First-principles data

| Compound | Symmetry | Case | Method | Ballistic-limit conductance per cross-sectional area, current crossing the (0001) plane [×10¹⁵ S/m²] | Ballistic-limit conductance per cross-sectional area, current crossing the (10-10) plane [×10¹⁵ S/m²] | Ballistic-limit conductance per cross-sectional area, current crossing the (11-20) plane [×10¹⁵ S/m²] | Ballistic-limit conductance per cross-sectional area, current crossing the (10-11) plane [×10¹⁵ S/m²] |
|---|---|---|---|---|---|---|---|
| Rh2YSi | P6_3/mmc | r²SCAN geometry | DFT-r2SCAN | 0.477 | 0.163 | 0.164 | 0.218 |
| CaGa2 | P63/mmc | r2SCAN structure | LAK | 0.0634 | 0.101 | 0.102 | 0.0943 |